DFT results

Calculations on YbFCl (P4/nmm) (under 3 GPa pressure) with HSE06+BSE yield a reflectance at 589 nm of 9.652 % and a refractive index at 589 nm of 1.901.